Calculated properties

[DFT-HSE06] monoclinic K4Sr2SnP4 in #9: computed band gap = 1.6 eV
[r2SCAN+U] Ca3Cr2O7 in I4/mmm: computed band gap = 0.5 eV
[DFT-r2SCAN] rhombohedral ScCu4ZnGa2 in #166: computed band gap = 0.0 eV
[DFT-HSE06] trigonal ordered Sr0.5Ca0.5ZnSn in #164: computed band gap = 0.0 eV
[r2SCAN+rVV10] IrTe7Br7 in P-1: computed band gap = 1.4 eV
[r2SCAN+U] triclinic Ac2MnIrO8 in #2: computed band gap = 0.1 eV
[DFT-r2SCAN] tetragonal LaRhSi3 in #107: computed band gap = 0.0 eV [expt.: band gap 0 eV (tI10 (BaNiSn3 type), a metal, no gap)]
[DFT-r2SCAN] La5Mg8Ge8 in C2/m: computed band gap = 0.0 eV